DFT (PBEsol) gives InGa3Al2N6 (C222) a directionally averaged hole effective mass (harmonic mean) of 0.425 m_0, a Voigt–Reuss–Hill shear modulus of 95.63 GPa, a Young's modulus (Voigt–Reuss–Hill average) of 244.1 GPa, a ν (Hill average) of 0.277 and a Vickers hardness predicted by an empirical model of 14.44 GPa.